First-principles data

According to r²SCAN, Nb on Pd's site in Pd2Si (P-62m) (the lowest of the inequivalent sites) (remark: not checked against measurements) has a heat of solution of niobium (references: bulk Nb and bulk Pd) of 0.85 eV.

According to DD-PBE0 on HSE06 geometries, a P–As defect pair (P_N–As_N) in α-gallium nitride (charge +1, spin 1/2, about C1 symmetry, nucleus: Ga with 3 N at 1.92 Å and 1 As at 2.35 Å, 2.35 Å from the atom with the most spin) has a ⁶⁹Ga quadrupole coupling constant of 30.4 MHz and a N↑ − N↓ in the atom's Voronoi cell of 0.069 electrons.

According to r²SCAN, Al on Y's site next to N on O's site in cubic Y2O3 (Ia-3) (charge +3, C1 symmetry, local vibrational mode: the 3rd highest of 6) has a tilt of the defect Al atom's oscillation direction away from ⟨100⟩ of 15 degrees.

At the ωB97X-D3(BJ) level, the transition state of the gas-phase ligand exchange PtH(CH3)2Cp + BH3 → PtH2(CH3)Cp + BH2CH3 (singlet path) shows a length of the breaking Pt–C bond of 2.07 Å, a Mayer bond index of the breaking Pt···C bond of 0.78, a length of the breaking B–H bond of 1.22 Å, a Mayer bond index of the breaking B···H bond of 0.84, an incipient Pt–H bond distance of 2.10 Å and a MBO of the forming Pt–H bond of 0.10.

At the ωB97M-V//ωB97X-D3(BJ) level, the gas-phase dissociative ionization e⁻ + BCl2(NMe2) → BCl2 + NMe2⁺ (rearranged) + 2 e⁻ (remark: not checked against measurements) shows a reaction threshold energy from thermochemistry at 0 K of 11.18 eV.

According to ωB97X-D3(BJ), the gas-phase abstraction W((CH3)3CN)2(N(CH3)2)2 + OH → W(CH3C(CH2)(CH3)N)((CH3)3CN)(N(CH3)2)2 + H2O has a Hirshfeld charge of W in the first product of 0.65 e, an O-H distance (new bond, second product) of 0.96 Å, a BO_Mayer(O–H) of the new bond in product 2 of 1.00 and a charge on the oxygen centre in the second product by Hirshfeld partitioning of -0.33 e.

According to ωB97X-D3(BJ), the gas-phase reaction Hf(MeCp)2(CH3)2 + Si(NH2)4 → Hf(MeCp)(CH3)2(NH2) + Si(NH2)3(cyclo[C(CH3)CHCHCHCH]) (second reactant: a molecular model of an amino group; surface modeled: silicon nitride) has a d(Si–N) of the reacting bond in the second reactant of 1.72 Å, a BO_Mayer(Si–N) of the reacting bond in reactant 2 of 1.18 and a Si Hirshfeld charge (reactant 2) of 0.46 e.

At the r²SCAN+rVV10 level, bare Co(0001) following hydrogen adsorption, 4.8 × 10¹⁴ cm⁻² H added (0.63 nm² surface cell) (remark: this method missed its lab check on level shifts) shows a vacuum level relative to the Fermi level of 5.00 eV and a shift in work function (ΔΦ) caused by the surface modification of -0.08 eV.